Simulation summary

NbGaSb in P4/nmm was studied in r²SCAN, where its total magnetic moment per atom equals 0.00 Bohr magnetons per atom.

Within r²SCAN, Al2 Cu3 in P-3m1, trigonal is found to have a total magnetic moment per atom of 0.00 Bohr magnetons per atom.

Au2 Mg1 Sn1 in Fm-3m, cubic was studied in PBE, where its total magnetic moment per atom equals 0.00 Bohr magnetons per atom.

Within r²SCAN, Li2ThPb in Fm-3m is found to have a total magnetic moment per atom of 0.00 Bohr magnetons per atom.

B6 Mo1 Ti2 in P6/mmm, hexagonal was studied in r²SCAN, where its total magnetic moment per atom equals 0.00 Bohr magnetons per atom.

Within r2SCAN+rVV10, Cu1 F6 Sr2 in Cmce, orthorhombic (remark: the magnetic order is undecided) is found to have a total magnetic moment per atom of 0.11 Bohr magnetons per atom.

Within r2SCAN+rVV10, antimony selenide iodide in Pnma, orthorhombic is found to have a total magnetic moment per atom of 0.00 Bohr magnetons per atom.

cesium hexabromobismuthate(III) in Fm-3m, cubic was studied in r2SCAN+rVV10, where its total magnetic moment per atom equals 0.00 Bohr magnetons per atom.

Within PBE, CaYAlO4 in I4mm is found to have a total magnetic moment per atom of 0.00 Bohr magnetons per atom.

Ba1 Cr1 H6 Ru1 in C2/c, monoclinic was studied in r²SCAN, where its total magnetic moment per atom equals 0.00 Bohr magnetons per atom.

Nb1 O4 Rh1 in Imma, orthorhombic was studied in r²SCAN, where its total magnetic moment per atom equals 0.00 Bohr magnetons per atom.

Within PBE, magnesium indium telluride in I-4, tetragonal is found to have a total magnetic moment per atom of 0.00 Bohr magnetons per atom.

Rb2TlTaS4 in Ama2 was studied in r2SCAN+rVV10, where its total magnetic moment per atom equals 0.00 Bohr magnetons per atom.

Within r²SCAN, yttrium oxide sulfide in P63/mmc, hexagonal is found to have a total magnetic moment per atom of 0.00 Bohr magnetons per atom.

Within r²SCAN, NbBe4C3 in R-3m is found to have a total magnetic moment per atom of 0.00 Bohr magnetons per atom.

Ba4Bi2Te in I4/mmm was studied in r²SCAN, where its total magnetic moment per atom equals 0.00 Bohr magnetons per atom.